DFT results

Within PBEsol+DMFT, CuAg3V4O12 [Immm] (-3% biaxial strain in the (001) plane) is found to have a maximum PM-phase persistent d-shell moment of 0.702 μ_B, a maximum equal-time d-shell moment of 1.522 μ_B and a quasiparticle mass enhancement of 2.382.
AuVS₂ [R3̄m] (at 5 GPa) was studied in PBEsol+DMFT, where its maximum PM-phase persistent d-shell moment equals 0.376 μ_B, its maximum equal-time d-shell moment equals 1.882 μ_B and its quasiparticle mass enhancement equals 1.344.